DFT results

rev-vdW-DF2 run on c-C(CHCH)CCHCHCHCH/Ru(10-15) finished: shortest bond from adsorbate C to surface Ru = 2.05 Å, shortest bond from adsorbate H to surface Ru = 1.95 Å, longest C-C bond length within the adsorbate = 1.47 Å, C-H bond length within the adsorbate = 1.16 Å